DFT results

formula; symmetry; theory; mean distance from Ni to its 13 nearest neighbours [Å]
V8Ni7Rh; Imm2; r2SCAN meta-GGA; 2.624